Simulation summary

1. amorphous indium gallium oxide with an atomic In:Ga ratio of 1:5, O atom (bonded to 2 In and 1 Ga; 3.48 Å from the defect) at interstitial H (charge +1; as a hydroxyl; nearest metals Ga at 2.3 Å, Ga at 2.5 Å, Ga at 2.7 Å, In at 2.9 Å and In at 3.1 Å): HSE06 on r2SCAN geometries (remark: such values missed their lab check; a learned potential made the glass) oxygen-17 quadrupolar coupling C_Q 6.48 MHz
2. amorphous indium zinc oxide with an atomic In:Zn ratio of 1:1, O atom (neighbours Zn at 1.96 Å (which has 3 O), Zn at 1.98 Å (4 O), Zn at 2.17 Å (4 O), In at 2.18 Å (6 O); 2.78 Å from the defect) at interstitial H (charge -1; as H on metal; nearest metals Zn at 1.7 Å, In at 1.9 Å, Zn at 2.9 Å, Zn at 3.3 Å and Zn at 3.4 Å): r²SCAN (remark: such values missed their lab check; a learned potential made the glass; usually not the lowest form at this charge; includes a lasting rearrangement of the glass) oxygen-17 quadrupolar coupling C_Q -2.44 MHz, EFG asymmetry parameter η 0.26
3. rutile SnO2 (P42/mnm), Os on Sn's site, charge +3, spin 1/2, about D2h symmetry, nucleus: Sn with 6 O at 2.05 to 2.12 Å, 5.87 Å from the atom with the most spin, mean of 4 alike: PBEsol on HSE06 geometries (remark: the isotropic part lacks core polarization) ¹¹⁹Sn isotropic hyperfine parameter -43.8 MHz, A_dip(¹¹⁹Sn) (A∥ = A_iso + 2A_dip) -1.72 MHz
4. bare W(110) slab, surface W atom (bonded to 10 W, and to 3 C of the adsorbate; 0.1 Å above the adsorbate-free surface's top heavy atom) beside intact adsorbed (benzene)(1,3-cyclohexadiene)ruthenium, coverage 0.88 per nm²: RPBE ΔSCF on r2SCAN+rVV10 geometries (remark: its lab check passed, but had no case like this; partly dissociated, with a bond stretched by over 18%) W 4f7/2 core-level binding energy relative to EF (calibrated against one experimental peak) 31.29 eV, tungsten 4f7/2 core-electron binding energy shift (ΔCEBE) from the same level in the substrate -0.10 eV
5. N on O's site near the interface of monoclinic HfO2(001) on amorphous SiO2, 0.5 Å into the monoclinic HfO2 from interface 2, at a site bonded to 2 Hf + 1 Si: HSE06 (remark: one site in one model; this method missed its lab check) isotropic N-14 hyperfine coupling constant of the atom with the largest spin density, charge state +2 23.2 MHz
6. otherwise hydrogen-covered germanium (110) face, band of the Ge-H stretch of GeH bonded to three Ge (2 modes per cell) beside the reacting site before the step H2S(g) → SH* + H* (at two bonded surface atoms (bare Ge and bare Ge)), 1.4 nm² cell: PBEsol (remark: not checked against measurements) IIR per cell (E ⊥ surface) 29 km/mol
7. reaction TaH3(NH3)Cp2* → TaH3Cp2* + NH3* on N-terminated ε-TaN(10-11): r2SCAN+rVV10//rev-vdW-DF2 (remark: the same calculation in rev-vdW-DF2 missed its lab check; an adsorbate's ring lies on the surface, and has nearly left its metal) ETS − EIS, with the adsorbed reactant as initial state 0.65 eV
8. oxidative addition reaction RhH(PF3)3 + H2 → RhH3(PF3)3 in the gas phase: PBE0-D3(BJ)//ωB97X-D3(BJ) (remark: the same calculation in ωB97M-V missed its lab check on transition metals' reaction enthalpies) ΔH of reaction at 298 K -49.4 kJ mol⁻¹
9. CoCl2(10-14) slab, ligand transfer Cl* + H(Me2amd) → Me2amd* + HCl (Me2amd = N,N'-dimethylacetamidinate), which hands Me2amd to a top Co atom (originally bonded to 5 Cl), 1.49 nm² cell: r2SCAN+rVV10 (remark: the saddle may be that of another motion) zero-point vibrational energy correction to the barrier from the adsorbed state -0.14 eV, ZPE correction to ETS (referenced to separated reactants) -0.08 eV
10. rutile GeO2, pair made of a N atom occupying an O lattice site and a N atom occupying an O lattice site, in its lowest form at each charge: DD-r2SCAN (remark: the supercell may bias an open shell's anisotropy; not checked against measurements) formation energy sensitivity to equibiaxial tensile strain in the (001) plane for the defect with charge 0, ∂E_form/∂ε -83 meV/%, strain derivative of the defect formation energy for uniaxial stress along [100] (tensile strain positive), charge state 0, minimum over defect orientations -26 meV/%, strain derivative of the defect formation energy for uniaxial stress along [100] (tensile strain positive), charge state 0, maximum over defect orientations -17 meV/%
11. amorphous indium gallium oxide with an atomic In:Ga ratio of 1:2, O atom (bonded to 3 Ga; 3.31 Å from the defect) at interstitial H (charge -1; as H on metal; nearest metals In at 1.8 Å, In at 1.9 Å, Ga at 2.6 Å, Ga at 3.0 Å and Ga at 3.1 Å): r²SCAN (remark: such values missed their lab check; a learned potential made the glass; usually not the lowest form at this charge; includes a lasting rearrangement of the glass) oxygen-17 quadrupolar coupling C_Q 5.00 MHz, EFG asymmetry parameter η 0.65
12. gas-phase dissociation BMe3(NHMe2) → BMe2(NHMe2) + CH3: B2GP-PLYP-D3(BJ)//ωB97X-D3(BJ) (remark: not checked against measurements) ΔE_diss(0 K) 4.00 eV